DFT results

P on C's site with added H near the interface of SiO2 on 4H-SiC(11-20), 2.1 Å into the 4H-SiC from interface 1 by HSE06 hybrid DFT (remark: one site in one model; this method missed its lab check) → isotropic C-13 hyperfine coupling of the atom with the most spin (charge state -1) 53.2 MHz